{"compound": "Cd3S2Te", "space_group": "Imm2", "system": "(010) surface, 12.8 Å film", "method": "SevenNet-l3i5 (machine-learned potential)", "γ_surf [J/m2]": 0.33}
{"compound": "Co3 Si1", "space_group": "Pm-3m", "system": "(111) surface plane, film thickness 11.9 Å", "method": "GGA-PBEsol", "γ_surf [J/m2]": 2.21}
{"compound": "Cu1 F3 Na1", "space_group": "Pnma", "system": "(001) surface plane, film thickness 8.1 Å", "method": "SOGGA", "remark": "doubtful: it includes the strain energy of another functional's geometry", "γ_surf [J/m2]": 0.33}
{"compound": "Ag4 La1 Mg5", "space_group": "P4/mmm", "system": "(110) surface plane, film thickness 9.3 Å", "method": "LDA", "remark": "doubtful: it includes the strain energy of another functional's geometry", "γ_surf [J/m2]": 1.00}
{"compound": "Ca2 In3 Pd2", "space_group": "C2/m", "system": "(100) surface plane, film thickness 9.5 Å", "method": "r2SCAN+D3(BJ)-ATM", "γ_surf [J/m2]": 1.00}
{"compound": "Cu2 Mg1 Pd1 Sc4", "space_group": "R-3m", "system": "(11-20) surface plane, film thickness 9.3 Å", "method": "r2SCAN+D3(BJ)", "remark": "doubtful: it includes the strain energy of another functional's geometry", "γ_surf [J/m2]": 1.51}
{"compound": "Sc6Ge2PTe3", "space_group": "C2/m", "system": "(010) surface, 5.9 Å film", "method": "BEEF-vdW", "remark": "doubtful: it includes the strain energy of another functional's geometry", "γ_surf [J/m2]": 1.18}
{"compound": "Pt1 Sn6 Sr2", "space_group": "P-3m1", "system": "(0001) surface plane, film thickness 18.0 Å", "method": "r²SCAN", "remark": "doubtful: the cells may differ in a second way, such as a distortion that only some of them made, so their differences needn't come from the stated change", "γ_surf [J/m2]": 0.63}
{"compound": "Al1 Ta2 W1", "space_group": "P4/mmm", "system": "(110) surface plane, film thickness 4.7 Å", "method": "GGA-PBEsol", "γ_surf [J/m2]": 2.30}
{"compound": "Hf1 Ni1 Si3", "space_group": "Cmmm", "system": "(100) surface plane, film thickness 7.7 Å", "method": "HSE", "remark": "doubtful: it includes the strain energy of another functional's geometry", "γ_surf [J/m2]": 1.50}
{"compound": "AuSb", "space_group": "Pnma", "system": "(100) surface, 12.3 Å film", "method": "optB86b-vdW", "remark": "doubtful: it includes the strain energy of another functional's geometry", "γ_surf [J/m2]": 0.85}
{"compound": "Cu2 Ni1 Ti1", "space_group": "P4/nmm", "system": "(101) surface plane, film thickness 8.8 Å", "method": "HSE", "remark": "doubtful: it includes the strain energy of another functional's geometry", "γ_surf [J/m2]": 2.29}